Simulation summary

Formula	Symmetry	Theory	Result
Rb2PtClF3	Amm2	r2SCAN meta-GGA	Vzz(Rb) 3.03 ×10²¹ V/m²; EFG asymmetry parameter η at the Rb site 0.29; size of the Rb NMR quadrupolar coupling CQ 9.78 MHz; highest pure quadrupole resonance frequency of rubidium 4.96 MHz; Vzz(Cl) 21.2 ×10²¹ V/m²; EFG asymmetry parameter η at the Cl site 0.02
Ca2MnGa3	Cmcm	r2SCAN meta-GGA	mean net atomic charge of Ca from Bader analysis 1.29 e; mean net atomic charge of Mn from Bader analysis 0.08 e; mean net atomic charge of Ga from Bader analysis -0.89 e
Nb3Mn	Cmcm	r2SCAN meta-GGA	C44 43.0 GPa; C55 49.4 GPa; C66 66.9 GPa
CaCuV2O7	P2/c	r2SCAN meta-GGA	shear modulus 29.8 GPa; elastic modulus 79.7 GPa; Poisson's coefficient ν 0.34; density 3.49 g/cm3; bulk modulus 76.6 GPa; universal elastic anisotropy index 2.1
Ca6Mg7	R-3m	r2SCAN meta-GGA	N(EF) 0.77 per eV per atom
D019 Mn3Ga	P63/mmc	r2SCAN meta-GGA	Im ε_inter at ħω = 0.5 eV 80; Im ε_inter at ħω = 0.75 eV 49; Im ε_inter at ħω = 1 eV 34; Im ε_inter at ħω = 1.25 eV 28; Im ε_inter at ħω = 1.5 eV 21; Im ε_inter at ħω = 2 eV 16
Zr6Sn2Si	P-62m	r2SCAN meta-GGA	mean Bader basin volume V_Bader of Zr 18.3 Å3; mean Bader basin volume V_Bader of Sn 31.3 Å3; mean Bader basin volume V_Bader of Si 25.1 Å3
Sr2YPuO6	P21/c	r2SCAN+U	magnetic moment per atom 0.00 μ_B/atom